DFT results

Formula  Symmetry  Case  Method  Result
Ca2MgGa7  P-4m2  -  PET-OMat-S (machine-learned potential)  formation energy per atom -0.37 eV atom⁻¹
CaMgPb2P4  No. 82  superlattice, 1/1 stacking  r2SCAN  electron band mass 0.15 m_e
Ti4AlGaO2  P-6m2  1 + 1 superlattice  PBEsol+DMFT  max. long-lived d moment (PM state) 0.186 Bohr magnetons; largest instantaneous d-electron local moment 1.604 Bohr magnetons; quasiparticle mass renormalization 1.265
Hf2OsIn3  No. 194  -  MS0  cell volume per atom 19.5 Å³ per atom